crystal, case, functional, remark, result
ZrCl4 adsorbed on bare rutile TiO2(110), "coverage 0.87 per nm², intact", r2SCAN+rVV10, "at best metastable, as a reacted form is lower in r2SCAN+rVV10", net Bader charge on the adsorbate 0.04 e; vacuum level shift on adsorption 1.12 eV
amorphous InGaO_x (In/Ga = 1/5), "O atom (bonded to 2 In and 1 Ga; 2.82 Å from the defect) at interstitial H (charge -1; as H on metal; nearest metals Ga at 1.7 Å, In at 2.3 Å, Ga at 2.5 Å, In at 2.8 Å and In at 3.1 Å)", LAK on r2SCAN geometries, such values missed their lab check; a learned potential made the glass; usually not the lowest form at this charge, quadrupole coupling C_Q of ¹⁷O 4.64 MHz
amorphous InGaZnO4, "Ga atom (bonded to 5 O at 1.84 to 2.08 Å), defect-free, quenched sample 6", LAK on r2SCAN geometries, such values missed their lab check; a learned potential made the glass, quadrupole coupling C_Q of ⁷¹Ga 14.2 MHz
"HNMe2 adsorbed on bare TiN(111), ending in Ti", "coverage 1.08 per nm², reacted: split into C2H4N (on Ti) and 3 × H (on Ti), 2 C-H and 1 N-H bonds opened", vdW-DF2, the same calculation in r2SCAN+rVV10 missed its lab check; other products may be lower, reactive adsorption energy from the gas (negative if exothermic) -4.85 eV